Calculated properties

PBEsol+DMFT gives a (0001) film of HfTa2Nb2 (about 10 Å thick (on the ordered crystal's own axes), with Ti for the outermost Ta) a largest lasting moment of a d shell in the paramagnet of 0.565 μB, a largest instantaneous moment of a d shell of 1.796 μB and a mass enhancement of the quasiparticles of 1.245. PBEsol+DMFT predicts that MnPdNiAu [I4̄m2] has a largest lasting moment of a d shell in the paramagnet of 3.843 μB and a largest instantaneous moment of a d shell of 3.943 μB. PBEsol+DMFT gives Cd substituting for Mg (next to 3 In, 3 Ir, 4 Mg and 1 Ni) in Mg4IrNiIn2 [P-6m2] (1 in 16) a largest lasting moment of a d shell in the paramagnet of 0.038 μB and a largest instantaneous moment of a d shell of 0.906 μB. PBEsol+DMFT predicts that Sc substituting for Al (12-fold site) in Fe5Al8 [I-43m] (1 in 16) has a largest lasting moment of a d shell in the paramagnet of 1.456 μB and a largest instantaneous moment of a d shell of 2.121 μB. PBEsol+DMFT gives a Zn atom occupying a Ni lattice site (ZnNi) in RuCoNi [I4mm] (1 in 9) a largest lasting moment of a d shell in the paramagnet of 0.496 μB and a largest instantaneous moment of a d shell of 1.568 μB. PBEsol+DMFT predicts that HfZrWTiTe₈ [C2] has a largest lasting moment of a d shell in the paramagnet of 0.125 μB, a largest instantaneous moment of a d shell of 1.566 μB and a mass enhancement of the quasiparticles of 1.027. PBEsol+DMFT gives neutral interstitial Si (Siᵢ) in Co₃Al₃Si [R3̄m] (28-atom cell) a largest lasting moment of a d shell in the paramagnet of 0.220 μB and a largest instantaneous moment of a d shell of 1.331 μB. PBEsol+DMFT gives a F atom occupying an O lattice site (F_O) (next to 2 Cu and 1 V) in MgCu₂V₂O₈ [C2/m] (1 in 16) (remark: not the ground state) a largest lasting moment of a d shell in the paramagnet of 0.858 μB and a largest instantaneous moment of a d shell of 1.631 μB. PBEsol+DMFT gives a Ga atom occupying a Ge lattice site (Ga_Ge) in Sc₂V₂GeSi [P4mm] (1 in 4) a largest lasting moment of a d shell in the paramagnet of 0.281 μB and a largest instantaneous moment of a d shell of 1.901 μB. PBEsol+DMFT gives the (110) surface of Ir3Ni [P4/mmm] (3.8 Å film) a largest lasting moment of a d shell in the paramagnet of 0.136 μB, a largest instantaneous moment of a d shell of 1.067 μB and a mass enhancement of the quasiparticles of 1.103. PBEsol+DMFT predicts that a neutral Mo vacancy in Ba2TiMoO6 [Fm-3m] (40-atom cell) has a largest lasting moment of a d shell in the paramagnet of 0.257 μB and a largest instantaneous moment of a d shell of 1.598 μB. PBEsol+DMFT predicts that Hf₃Fe₂In [P4/mmm] has a largest lasting moment of a d shell in the paramagnet of 0.247 μB, a largest instantaneous moment of a d shell of 1.678 μB and a mass enhancement of the quasiparticles of 1.173. PBEsol+DMFT predicts that Ta₅NbCd₄ [Cmmm] has a largest lasting moment of a d shell in the paramagnet of 0.000 μB, a largest instantaneous moment of a d shell of 1.670 μB and a mass enhancement of the quasiparticles of 1.005. PBEsol+DMFT gives Mg₆NiO₈ [Fm3̄m] a largest lasting moment of a d shell in the paramagnet of 0.036 μB and a largest instantaneous moment of a d shell of 1.172 μB. PBEsol+DMFT gives Fe3Ge [Fm-3m] a largest lasting moment of a d shell in the paramagnet of 2.401 μB and a largest instantaneous moment of a d shell of 2.645 μB. PBEsol+DMFT gives KMo₂O₂Cl₇ [C2/c] a largest lasting moment of a d shell in the paramagnet of 0.919 μB and a largest instantaneous moment of a d shell of 1.732 μB.